{"formula": "Y2PdPt", "sg": "P21/m", "xc": "DFT-r2SCAN", "formation energy [eV/atom]": -1.14}
{"formula": "zinc ultraphosphate (ZnP4O11)", "sg": "P2_1/c", "xc": "DFT-r2SCAN", "electron density of states mass [m_e]": 0.52, "effective density of conduction states at 300 K [per cm³]": 9.5e+18, "distance to the next conduction band [eV]": 0.14, "hole mass [m_e]": 5.9, "hole density of states mass [m_e]": 6.3, "effective density of valence states at 300 K [per cm³]": 4e+20}
{"formula": "SnPdMg5", "sg": "P4/mmm", "xc": "DFT-r2SCAN", "absorption of a small sphere in water (400 to 700 nm) [μm²/μm³]": 14, "absorption of a small sphere in water (700 to 1350 nm) [μm²/μm³]": 6.8}
{"formula": "La2O4", "sg": "C2/m", "xc": "DFT-r2SCAN", "mean Bader basin volume (La) [Å³]": 18.5, "mean Bader basin volume (O) [Å³]": 13.5}
{"formula": "LaPt4Zn6", "sg": "P-6m2", "xc": "DFT-r2SCAN", "permittivity at 633 nm (ε1)": -13, "permittivity at 633 nm (ε2)": 19}
{"formula": "Na3Sr2PaO6", "sg": "C2/m", "xc": "r²SCAN shifted to the HSE06 gap", "refractive index at long wavelengths": 1.76, "electronic permittivity": 3.10, "refractive index at 589 nm": 1.79, "birefringence at long wavelengths": 0.057, "birefringence at 589 nm": 0.060, "Abbe number": 43}
{"formula": "Rh4MgLa2Ge3", "sg": "P-4m2", "xc": "DFT-r2SCAN", "formation energy [eV/atom]": -0.89}
{"formula": "MoNdBa2O6", "sg": "C2/m", "xc": "r²SCAN+U", "net moment without 4f moments [μB per formula unit]": 0.00}
{"formula": "MnSc3Si3", "sg": "C2/m", "xc": "DFT-r2SCAN", "elastic constant (C44) [GPa]": 89.4, "elastic constant (C55) [GPa]": 62.1, "elastic constant (C66) [GPa]": 84.8, "elastic constant (C15) [GPa]": -4.4, "elastic constant (C25) [GPa]": -6.2, "elastic constant (C35) [GPa]": 4.9}
{"formula": "PdCe3S6", "sg": "Cmc2_1", "xc": "DFT-r2SCAN", "formation energy [eV/atom]": -1.82}
{"formula": "arsenic pentafluoride (AsF5)", "sg": "I4/m", "xc": "r²SCAN+rVV10", "hole mass (in the ab plane) [m_e]": 27}
{"formula": "AuNi4La2P3", "sg": "P-4m2", "xc": "DFT-r2SCAN", "field gradient Vzz (La) [×10²¹ V/m²]": 1.05, "field gradient's asymmetry (La)": 0.25, "quadrupole coupling size (La) [MHz]": 5.22, "highest NQR line (La) [MHz]": 1.11}
{"formula": "BiInMg14", "sg": "P-6m2", "xc": "DFT-r2SCAN", "bulk modulus [GPa]": 42}
{"formula": "VPO4·2H2O", "sg": "P2_1/c", "xc": "r²SCAN+U", "field gradient Vzz (V) [×10²¹ V/m²]": -8.24, "field gradient's asymmetry (V)": 0.20, "quadrupole coupling size (V) [MHz]": 10.4, "highest NQR line (V) [MHz]": 2.21, "field gradient Vzz (P) [×10²¹ V/m²]": 0.58, "field gradient's asymmetry (P)": 0.73}
{"formula": "Ga3La3Si2", "sg": "Cmcm", "xc": "DFT-r2SCAN", "volume [Å³/atom]": 24.2}
{"formula": "AgRh2Y2", "sg": "P4/mbm", "xc": "DFT-r2SCAN", "plasma frequency [eV]": 3.61, "rms Fermi velocity [×10⁵ m/s]": 4.37, "resistivity times mean free path [×10⁻¹⁶ Ω m²]": 17.4, "lowest plasma frequency [eV]": 3.46, "highest plasma frequency [eV]": 3.89, "resistivity times mean free path along best axis [×10⁻¹⁶ Ω m²]": 16.1}
{"formula": "RhTa2Se6", "sg": "C2/m", "xc": "r²SCAN+rVV10", "bulk modulus [GPa]": 39}
{"formula": "Cr5KTe8", "sg": "C2/m", "xc": "r²SCAN+rVV10", "mean Bader charge (K) [e]": 0.83, "mean Bader charge (Cr) [e]": 1.00, "mean Bader charge (Te) [e]": -0.73}
{"formula": "CeSrBr6", "sg": "C2/c", "xc": "r²SCAN+rVV10", "nearest neighbours (Ce–Br) [Å]": 2.78, "nearest neighbours (Sr–Br) [Å]": 3.03}
{"formula": "Pt3Ru3V2", "sg": "Pmmm", "xc": "DFT-r2SCAN", "shear modulus [GPa]": 182, "Young's modulus [GPa]": 453, "Poisson ratio": 0.24, "density [g/cm³]": 14.8, "hydrostatic bulk modulus [GPa]": 296, "universal anisotropy index": 0.39}
{"formula": "Au2Sr3As4", "sg": "C2/m", "xc": "r²SCAN+rVV10", "formation energy [eV/atom]": -0.94}
{"formula": "ZrEuS3", "sg": "Pnma", "xc": "DFT-r2SCAN", "elastic constant (C44) [GPa]": 27.4, "elastic constant (C55) [GPa]": 46.3, "elastic constant (C66) [GPa]": 45.6}
{"formula": "CrFeSr2AsO3", "sg": "P4/nmm", "xc": "DFT-r2SCAN", "shear modulus [GPa]": 63.7, "Young's modulus [GPa]": 157, "Poisson ratio": 0.23, "density [g/cm³]": 5.52, "hydrostatic bulk modulus [GPa]": 93.6, "universal anisotropy index": 0.26}
{"formula": "LaMgGeH", "sg": "P4/nmm", "xc": "DFT-r2SCAN", "permittivity at 633 nm (ε1)": 15, "permittivity at 633 nm (ε2)": 23}
{"formula": "InIrMg", "sg": "P4_2/mmc", "xc": "DFT-r2SCAN", "elastic constant (C11) [GPa]": 206, "elastic constant (C12) [GPa]": 45.5, "elastic constant (C13) [GPa]": 62.7, "elastic constant (C33) [GPa]": 264, "elastic constant (C44) [GPa]": 54.8, "elastic constant (C66) [GPa]": 31.0}
{"formula": "BiBa2RbO", "sg": "P4/mmm", "xc": "r²SCAN+rVV10", "electrons per atom (filled shells, Rb 4p)": 6.0, "band centre from the valence band top (filled shells, Rb 4p) [eV]": -11.55, "electrons per atom (filled shells, Ba 5p)": 5.9, "band centre from the valence band top (filled shells, Ba 5p) [eV]": -13.65, "electrons per atom (filled shells, Bi 6s)": 1.8, "band centre from the valence band top (filled shells, Bi 6s) [eV]": -9.52}
{"formula": "Sn2IrRuSr", "sg": "P4/nmm", "case": "193Ir Mössbauer spectrum", "xc": "DFT-r2SCAN", "isomer shift against Ir metal (Ir) [mm/s]": 0.45}
{"formula": "Pd2PtGa2", "sg": "Cmc21", "xc": "DFT-r2SCAN", "formation energy [eV/atom]": -0.61}
{"formula": "PuYNa2O4", "sg": "P2/m", "xc": "DFT-r2SCAN", "net magnetic moment [μB/atom]": 0.00}
{"formula": "Ag2BaSiSe2S2", "sg": "Fmm2", "xc": "r²SCAN+rVV10", "distance to the next valence band [eV]": 1.22}
{"formula": "Y6GeTe2S3", "sg": "C2/m", "xc": "DFT-HSE06", "calculated band gap [eV]": 0.00}
{"formula": "LaBa2KF8", "sg": "I-4m2", "xc": "DFT-r2SCAN", "nearest neighbours (La–F) [Å]": 2.45, "nearest neighbours (Ba–F) [Å]": 2.66, "nearest neighbours (K–F) [Å]": 2.72}